Computed values

We ran r2SCAN on Cu2Zr2O5 [P21] (no spin) and found that its E_form is -2.6 eV atom⁻¹.
When monoclinic Ti4Te5 [C2/m] (without spin polarization) is calculated with r²SCAN+rVV10, the E_form is -0.8 eV atom⁻¹.
When tetragonal Al2Co [P4/mmm] is calculated with r2SCAN, the V/N is 15 Å3/atom.
We ran r2SCAN on monoclinic Ru2Zn2O5 [C2/m] and found that its E_form is -1.1 eV atom⁻¹.
We ran r2SCAN on triclinic MoMg3N4 [P1] and found that its V/N is 10 Å3/atom.
When the rhombohedral Ge2Sb(0001) surface [R-3m] is calculated with r2SCAN, the IP is 5.0 eV.
When RhOSe [P21/c] is calculated with r²SCAN+rVV10, the V/N is 14 Å3/atom.
When orthorhombic Sn5Fe3La2 [Pmmm] is calculated with r2SCAN (remark: the magnetic order is undecided), the maximum on-site magnetic moment is 2.83 μ_B, the magnetic polarization J is 0.37 T, the magnitude of the spin polarisation P at the Fermi energy is 15 % and the lowest energy among non-FM spin configurations, referenced to FM is 0.0 meV per magnetic atom.
We ran r2SCAN on orthorhombic RhNbGe [Pnma] and found that its ρ is 9.66 g/cc, its energy above the convex hull of competing phases is -109 meV atom⁻¹, its cohesive energy Ec is 5.92 eV atom⁻¹ and its density of states at the Fermi energy is 0.20 per eV per atom.
We ran r2SCAN on KTiCd5 [P-1] and found that its E_form is 0.0 eV atom⁻¹.
We ran r²SCAN+rVV10 on monoclinic Ir2SnO7 [P21/c] and found that its E_form is -1.0 eV atom⁻¹.
When tetragonal AlFeRh2 [I4/mmm] is calculated with the RPA on formation and cohesion (on r²SCAN's orbitals), the RPA formation energy is -0.68 eV atom⁻¹ and the atomisation energy per atom within the random phase approximation (RPA) is 5.37 eV atom⁻¹.
When the tetragonal RuFeMn2(112) surface [I4/mmm] is calculated with r2SCAN, the γ_surf is 2.1 J m⁻².
When monoclinic AlCo2W3 [P2/c] is calculated with r2SCAN (remark: the magnetic order is undecided), the total magnetic moment per atom is 0.4 μB/atom.
We ran r²SCAN+U on NiCoScF7 [C2/m] and found that its E_form is -3.0 eV atom⁻¹.
We ran r2SCAN on tetragonal Rh2FeHf [I4/mmm] and found that its V/N is 15 Å3/atom.